{"compound": "Mo(CH3C(O)CHC(CH2)O)(acac) adsorbed on Mo(321)", "system": "acac: acetylacetonate", "method": "rev-vdW-DF2", "d_min(Mo_ads-Mo_surf) [angstrom]": 2.59, "nearest surface Mo distance from adsorbate C [angstrom]": 2.29, "nearest surface Mo distance from adsorbate O [angstrom]": 2.06, "length of the longest C-C bond within the adsorbed species [angstrom]": 1.53, "maximum Mo–O bond distance in the adsorbate [angstrom]": 2.10, "maximum C–O bond distance in the adsorbate [angstrom]": 1.43}